BiCa2SbO6 (R3, rhombohedral) by GGA-PBEsol => elastic constant C44 57.77 GPa, Poisson's ratio (Hill average) 0.314, longitudinal speed of sound in a polycrystal 5.671 km/s, transverse speed of sound in a polycrystal 2.956 km/s, elastic Debye temperature 407.4 K
Ga2AlInP4 (Amm2, orthorhombic) by PET-OMAD-S (machine-learned potential) (remark: without LO-TO splitting) => highest zone-center phonon frequency 404 cm⁻¹
PdNiCr8 (Cmmm, orthorhombic) by GGA-PBEsol (remark: doubtful) => density of states within about 0.4 eV of the Fermi level 0.884 states/eV per atom, highest zone-centre vibration of the computed cell 342.8 cm⁻¹, largest spin moment on one atom 0.830 μB
BaYS2F (P4/mmm) by r²SCAN => density 4.141 g/cm³, mean distance to the nearest neighbour 2.626 Å, lattice constant a 5.344 Å, lattice constant c 4.343 Å, mean distance from the S site to its 2 nearest neighbours 2.672 Å